Computed values

Crystal	Space group	System	Functional	Result	experiment
Ba2ScSbO6	Fm-3m	-	DFT (r2SCAN)	ρ 6.42 g/cm^3; E_compound − E_competing phases -138 meV/atom; E_coh per atom 5.70 eV per atom	Ba2ScSbO6 (tetragonal): density = 6.54 g/cm³
RbFe2F7	Ima2	-	r2SCAN+U	ρ 3.76 g/cm^3; E_compound − E_competing phases 1 meV/atom	-
Ti2Cu2In	I4/mmm, tetragonal	treated as non-magnetic	DFT (r2SCAN)	ρ 7.23 g/cm^3; E_coh per atom 4.03 eV per atom; density of states at the Fermi energy 0.844 per eV per atom	-
Tl2GeTe3	Pnma, orthorhombic	-	r2SCAN+rVV10	ρ 7.39 g/cm^3; E_compound − E_competing phases -13 meV/atom; E_coh per atom 2.96 eV per atom	Tl2GeTe3 (orthorhombic): density = 7.61 g/cm³ (single crystal, calculated from lattice parameters, X-ray)
AgRhTiS4	Imma, orthorhombic	-	DFT (r2SCAN)	ρ 4.83 g/cm^3; E_compound − E_competing phases 21 meV/atom; E_coh per atom 4.43 eV per atom	-
VFeCoGe	F-43m, cubic	-	DFT (r2SCAN)	ρ 8.49 g/cm^3; E_compound − E_competing phases 112 meV/atom; E_coh per atom 4.67 eV per atom; density of states at the Fermi energy 0.30 per eV per atom	-
defect chalcopyrite CdGa2S4	I-4	-	r2SCAN+rVV10	ρ 4.03 g/cm^3; E_compound − E_competing phases -30 meV/atom; E_coh per atom 3.66 eV per atom	density = 4.03 g/cm³ (defect chalcopyrite)
NaLiBa2F6	R-3, rhombohedral	-	DFT-PBEsol	ρ 5.01 g/cm^3	-
Ca2AsF	Pmmn, orthorhombic	-	DFT (r2SCAN)	ρ 3.25 g/cm^3; E_compound − E_competing phases 34 meV/atom; E_coh per atom 4.40 eV per atom	-
cubic KMnF3	-	-	DFT (r2SCAN)	ρ 3.42 g/cm^3; E_compound − E_competing phases -30 meV/atom; E_coh per atom 4.34 eV per atom	density = 3.42 g/cm³ (perovskite)
HfZrAs2Br2	Pmm2, orthorhombic	-	r2SCAN+rVV10	ρ 6.08 g/cm^3; E_compound − E_competing phases 112 meV/atom; E_coh per atom 4.84 eV per atom	-
Ac2MgVO6	Pmna, orthorhombic	-	r2SCAN+U	ρ 8.29 g/cm^3; E_compound − E_competing phases 29 meV/atom	-